{"formula": "Ti(CH3)(a) → Ti(CH2)(a) + H(a) step on the C49-TiSi2(021) slab terminated by Si (bulk cell with a < c < b)", "xc": "optB88-vdW//rev-vdW-DF2", "remark": "this method puts whole depositions too far uphill", "surface reaction energy ΔE, each adsorbate in its own cell [eV]": 0.15}
{"formula": "the reaction SiN* → N* + Si* on Rh(211)", "xc": "rev-vdW-DF2", "remark": "not checked against measurements", "surface reaction energy ΔE, each adsorbate in its own cell [eV]": -0.61}
{"formula": "reaction Ru(EtCp)(dmpd)* + O* → Ru(CH3C(CH)CHC(CH2)CH3)(EtCp)* + OH* on Ru(0001)", "case": "dmpd: 2,4-dimethylpentadienyl", "xc": "optB88-vdW//rev-vdW-DF2", "remark": "this method puts whole depositions too far uphill; an adsorbed state has a lower form, perhaps behind a barrier", "surface reaction energy ΔE, each adsorbate in its own cell [eV]": -2.06}
{"formula": "the reaction MoCl5* + H* → MoCl4* + HCl* on Mo(321)", "xc": "RPBE//rev-vdW-DF2", "remark": "this method puts whole depositions too far uphill", "surface reaction energy ΔE, each adsorbate in its own cell [eV]": 1.49}
{"formula": "*CCCHCO → *CHCC + *CO on the Si-terminated (111) facet of CoSi2", "xc": "rev-vdW-DF2", "remark": "not checked against measurements", "surface reaction energy ΔE, each adsorbate in its own cell [eV]": -0.27}
{"formula": "porous organosilicate glass (SiCOH) with a CH3:Si ratio of 2:3 (Si27C18O45H54 model)", "case": "reaction Si-CH3 + HF → Si-F + CH4 of one molecule with one Si-CH3 bond, at one 1.84 Å bond picked for a low transition state, with the attacked Si bonded to O at 1.62, O at 1.62, O at 1.63 and C at 1.84 Å, and the leaving C to H at 1.09, H at 1.09, H at 1.10 and Si at 1.84 Å at angles of 110°, 111° and 111° to the bond", "xc": "PBE0-D3(BJ) on r2SCAN+rVV10 geometries", "remark": "the same calculation in r2SCAN+rVV10 missed its lab check on reaction energies; the glass is a bond-switching model", "energy change on reaction (starting from the free gas and the empty glass, by-product lost to the gas phase, negative if energetically favoured) [eV]": -1.45}
{"formula": "amorphous SiO2 with 1.4 free OH per nm²", "case": "ligand transfer O* + Hhfac → O-H* + hfac*, which hands hfac to a top Si atom (originally bonded to 4 O), 1.45 nm^2 surface supercell", "xc": "rev-vdW-DF2//r2SCAN+rVV10", "remark": "not checked against measurements; one patch of a glass that a learned potential made; other bonds change too; the site is in a strained three-membered ring; the surface is metastable, as it has a lower form", "reaction energy from the separated reactants to the product [eV]": -1.12}
{"formula": "reaction Cu(acac)* → Cu* + acac* on Cu(111)", "case": "acac: acetylacetonate", "xc": "optB88-vdW//rev-vdW-DF2", "remark": "this method puts whole depositions too far uphill", "surface reaction energy ΔE, each adsorbate in its own cell [eV]": 0.53}
{"formula": "non-crystalline HfO2 with 6.7 surface OH groups per square nanometer", "case": "reaction O-H* + HfCp(NMe2)3 → O-Hf(NMe2)3* + CpH (HfCp(NMe2)3 = (cyclopentadienyl)tris(dimethylamido)hafnium), simulation cell cross-section 1.19 nm²", "xc": "HSE06-D3(BJ)//r2SCAN+rVV10", "remark": "not checked against measurements; one patch of a glass that a learned potential made", "net reaction energy with reactants and products at infinite separation and the surface annealed [eV]": -0.93}
{"formula": "CH3C(CH2)NH2* → CH2C(CH2)NH2* + H* on the Si-terminated NiSi2(111) surface", "xc": "rev-vdW-DF2", "remark": "not checked against measurements", "surface reaction energy ΔE, each adsorbate in its own cell [eV]": -0.27}
{"formula": "CH3CH2CH3* → CH3CH2CH2* + H* on Ir(111)", "xc": "RPBE//rev-vdW-DF2", "remark": "not checked against measurements", "surface reaction energy ΔE, each adsorbate in its own cell [eV]": 0.26}
{"formula": "amorphous WO3 slab with a surface OH density of 4.1 per nm², modeling the native oxide on tungsten", "case": "reaction [C2H5O]* + MoO2Cl2 → Cl* + [C2H5O]MoO2Cl at a full inhibitor layer of ethanol (bound by EtOH + OH* → C2H5O* + H2O; 3.4 per nm²), less one molecule per cell,, simulation cell cross-section 1.46 nm²", "xc": "r2SCAN+rVV10", "remark": "not checked against measurements; one patch of a glass that a learned potential made", "ΔE_rxn (separated reactants → adsorbed products) [eV]": -0.50, "reaction energy between isolated reactants and isolated products [eV]": 0.36}
{"formula": "elementary step Ta(CH3O)(NH)* → Ta(CH3OH)N* on the N termination of ε-TaN(10-11)", "xc": "optB88-vdW//rev-vdW-DF2", "remark": "this method puts whole depositions too far uphill", "surface reaction energy ΔE, each adsorbate in its own cell [eV]": 1.27}
{"formula": "a-Si3N4 with 4.3 NH2/nm² and 4.3 NH/nm²", "case": "reaction N-H* + HfCp(NMe2)3 → N-Hf(C5H5)(NMe2)2* + HNMe2 (HfCp(NMe2)3 = (cyclopentadienyl)tris(dimethylamido)hafnium) at a full inhibitor layer of 1,2,4-triazole (bound by triazole + NH2* → C2H2N3* + NH3; 3.4 per nm²), simulation cell cross-section 1.16 nm²", "xc": "optB88-vdW//r2SCAN+rVV10", "remark": "not checked against measurements; its edge-sharing tetrahedra may be unusually reactive; one patch of a glass that a learned potential made; the separated products may be too high; the slab has a lower form", "reaction energy between isolated reactants and isolated products [eV]": -0.30}
{"formula": "reaction Mo(HN(CH3)2)(N(CH3)2)3(NH)* → Mo(N(CH3)2)3(NH)* + HN(CH3)2* on Mo/N-terminated β-Mo2N(001)", "xc": "r2SCAN+rVV10//rev-vdW-DF2", "remark": "this method puts whole depositions too far uphill", "surface reaction energy ΔE, each adsorbate in its own cell [eV]": -0.95}
{"formula": "WO2(CH3)Cl* + H* -> WO2Cl* + CH4* on W (110)", "xc": "rev-vdW-DF2", "remark": "this method puts whole depositions too far uphill", "surface reaction energy ΔE, each adsorbate in its own cell [eV]": 0.39}